Computed values

Stillinger-Weber (force field) run on (010) Cd3S3Te2Zn2 surface (space group Cm), 8.3 Å film finished: specific surface energy = 0.79 J m-2
HSE06 hybrid DFT run on As2BiLa4Te (space group P2/m), neutral As vacancy (site 1 of 2), 32-atom cell finished: DOS within ~0.4 eV of EF = 0.323 states/eV per atom
r2SCAN meta-GGA run on RbLiTeCl6 (space group P312) finished: conduction-band effective mass = 1.87 m_e
DFT-LDA run on Ge4SeTe3 (space group Cm), Br substituting for Se, 1 in 4 finished: substitution energy = 0.15 eV
r2SCAN meta-GGA run on CoGeLiZr (space group F-43m), neutral Ge antisite on the Li site, 32-atom cell finished: total magnetization of the cell = 1 μB, highest spin magnetic moment among all atomic sites = 0.222 μB
GGA-PBEsol run on Hf2CrIn (space group P4/mmm), neutral Cr vacancy, 32-atom cell finished: DOS within ~0.4 eV of EF = 0.775 states/eV per atom
mBEEF run on layered LiO2Rh, Mg substituting for Li, 1 in 13 (remark: doubtful: the moment doesn't fit the electron count, so bands are partly filled on this k-mesh) finished: calculated largest energy gap near the Fermi level = 1.958 eV, calculated HOMO-LUMO energy gap ΔEHL = 0.000 eV
DD-r2SCANH run on CdMg2O3 (space group Cc), neutral O vacancy (site 1 of 3), 36-atom cell finished: calculated largest energy gap near the Fermi level = 3.567 eV, calculated HOMO-LUMO energy gap ΔEHL = 3.567 eV
HSE06 hybrid DFT run on (010) CaMg5Se6 surface (space group C2/m), 11.7 Å film finished: EA = 3.77 eV
HSE06 hybrid DFT run on TaTiNb22 (space group C2/m) finished: calculated energy band gap = 0.00 eV
HSE06 hybrid DFT run on Ca2InO8Sc3 (space group Cm) finished: energy relative to the composition-weighted average of CaSc2O4 and CaIn2O4 in their Cmcm forms = 7.858 meV per atom
r2SCAN+rVV10 run on (110) CaMg3Sr2 surface (space group P4/mmm), 8.6 Å film finished: specific surface energy = 0.63 J m-2
HSE06 hybrid DFT run on Co3Fe2 (space group R-3m) finished: calculated energy band gap = 0.00 eV
GGA-PBEsol run on dhcp Al finished: DOS within ~0.4 eV of EF = 0.394 states/eV per atom
vdW-DF2 run on HfPtSe2Te2 (space group P-3m1) finished: DOS within ~0.4 eV of EF = 0.218 states/eV per atom
r2SCAN meta-GGA run on NbRhZr2 (space group P4/mmm), Ni substituting for Rh, 1 in 8 finished: lattice parameter a = 3.307 Å, c-axis length = 6.893 Å, average distance from the dopant site to its 8 nearest neighbors = 2.837 Å, change in average atomic volume = -0.335 %